Al2Ti (0 0 1) [#63], 5.6 Å thick | DFT-PBEsol | DOS near E_F (about ±0.2 eV) 0.778 states/eV per atom
4H-Ag [P63/mmc], (0001) surface, 4.8 Å film | DFT-PBE (remark: doubtful) | DOS near E_F (about ±0.2 eV) 0.300 states/eV per atom
fcc Ru (1 1 1), 6.6 Å thick | DFT-PBE | DOS near E_F (about ±0.2 eV) 0.999 states/eV per atom
N2Ti3 (0001) [#167], 7.2 Å thick | DFT-PBEsol | DOS near E_F (about ±0.2 eV) 0.881 states/eV per atom
orthorhombic MnP (1 0 0), 5.2 Å thick | DFT-PBE | DOS near E_F (about ±0.2 eV) 0.742 states/eV per atom | spin polarisation in the vicinity of the Fermi level -35.47 % | largest on-site spin moment 2.562 Bohr magnetons
CrMo2N4W (11-20) [#164], 5.6 Å thick | DFT-PBE (remark: doubtful) | DOS near E_F (about ±0.2 eV) 0.620 states/eV per atom
CuSnTi [#186] | DFT-PBE (remark: doubtful) | DOS near E_F (about ±0.2 eV) 0.555 states/eV per atom
LiSnSb [Cmc21], (100) surface, 4.3 Å film | DFT-PBEsol | DOS near E_F (about ±0.2 eV) 0.459 states/eV per atom
fcc Cu (1 1 1), 22.7 Å thick | PBEsol+D3(BJ) | DOS near E_F (about ±0.2 eV) 0.313 states/eV per atom
PtSn4 [#68] | r2SCAN+SOC | DOS near E_F (about ±0.2 eV) 0.290 states/eV per atom
Cu2Pt [#11] | DFT-r2SCAN | DOS near E_F (about ±0.2 eV) 0.404 states/eV per atom
NiSi2Zr (1 0 0) [#31], 3.8 Å thick | DFT-PBEsol (remark: doubtful) | DOS near E_F (about ±0.2 eV) 0.425 states/eV per atom
MoN (11-20) [#194], 5.6 Å thick | DFT (LDA) | DOS near E_F (about ±0.2 eV) 0.575 states/eV per atom
B20 NiSi (0 0 1), 9.0 Å thick | DFT-PBEsol | DOS near E_F (about ±0.2 eV) 0.343 states/eV per atom
ordered LiMg0.5Zn0.5Ag2 (10-10) [#166], 6.6 Å thick | DFT-r2SCAN (remark: doubtful) | DOS near E_F (about ±0.2 eV) 0.334 states/eV per atom
L12 FePd3 (1 1 1), 8.8 Å thick | DFT-r2SCAN | DOS near E_F (about ±0.2 eV) 0.608 states/eV per atom | spin polarisation in the vicinity of the Fermi level -51.32 % | largest on-site spin moment 3.492 Bohr magnetons
1T-TiSe2 [P-3m1] | DFT-r2SCAN | DOS near E_F (about ±0.2 eV) 0.242 states/eV per atom | mean Fermi velocity ⟨v_F⟩ 3.949 10⁵ m/s
Sb2Ti (1 0 1) [#140], 6.5 Å thick | DFT-PBEsol | DOS near E_F (about ±0.2 eV) 0.631 states/eV per atom
Ni2GaAs [Pmc21], (010) surface, 5.7 Å film | DFT-PBEsol | DOS near E_F (about ±0.2 eV) 0.588 states/eV per atom
ordered PtGe0.5Si0.5 (1 0 0) [#31], 5.5 Å thick | DFT-PBEsol | DOS near E_F (about ±0.2 eV) 0.472 states/eV per atom
Al4Ni3 (0 0 1) [#12], 4.5 Å thick | DFT-PBEsol | DOS near E_F (about ±0.2 eV) 0.607 states/eV per atom
CCr3N3Ta (11-20) [#156], 5.5 Å thick | DFT-r2SCAN (remark: doubtful) | DOS near E_F (about ±0.2 eV) 0.785 states/eV per atom
AsPSiZn [#160] | DFT-PBE | DOS near E_F (about ±0.2 eV) 0.276 states/eV per atom | mean Fermi velocity ⟨v_F⟩ 4.329 10⁵ m/s
ordered InP0.5Sb0.5 (11-20) [#166], 8.0 Å thick | PBE+D4 | DOS near E_F (about ±0.2 eV) 0.412 states/eV per atom
B2Mo2Ni (0 1 0) [#71], 9.0 Å thick | DFT-PBE | DOS near E_F (about ±0.2 eV) 0.469 states/eV per atom
CaGa2, thin film exposing the (10-10) face, approx. thickness 8 Å, Al instead of the outermost Ga | DFT (LDA) (remark: doubtful) | DOS near E_F (about ±0.2 eV) 0.698 states/eV per atom
GeSiW [#63] | DFT (LDA) (remark: doubtful) | DOS near E_F (about ±0.2 eV) 0.152 states/eV per atom
AsGa2InSb2 [#156] | r2SCAN+D4 | DOS near E_F (about ±0.2 eV) 0.060 states/eV per atom
Al12W (0 0 1) [#204], 7.6 Å thick | DFT-PBEsol (remark: doubtful) | DOS near E_F (about ±0.2 eV) 0.391 states/eV per atom
AgAuIn (11-20) [#160], 6.2 Å thick | DFT-PBEsol (remark: doubtful: the k-mesh, or the interpolation on it, may be too coarse) | DOS near E_F (about ±0.2 eV) 0.388 states/eV per atom
ordered Ba0.75Sr0.25 [#225] | DFT-PBE | DOS near E_F (about ±0.2 eV) 1.433 states/eV per atom | mean Fermi velocity ⟨v_F⟩ 2.680 10⁵ m/s
CoCu (11-20) [#187], 7.4 Å thick | RPBE | DOS near E_F (about ±0.2 eV) 0.995 states/eV per atom | spin polarisation in the vicinity of the Fermi level -72.25 % | largest on-site spin moment 1.801 Bohr magnetons